Computed values

[rev-vdW-DF2] bare CoSi2(111), ending in a Si-Co-Si trilayer, ordered monolayer of the carboxylic acid C7H6O2 (R-COOH → RCOO* + ½ H2, R = phenyl), grafting density 3.28 molecules/nm², 2 per simulation cell (remark: not checked against measurements): energy of reaction per attached molecule starting from the unfunctionalised substrate and the gas (negative if downhill) = -1.39 eV, reaction energy per unit area relative to the uncoated surface and gas-phase molecules (negative = favorable) = -4.5 eV/nm², work function Φ of the uncoated substrate = 5.32 eV